Calculated properties

## HgTe (F-43m), (110) surface, 11.6 Å film
GGA-PBEsol results
conduction band minimum below the vacuum level: 4.45 eV
observed: HgTe (F-43m): electron affinity = 5.5 eV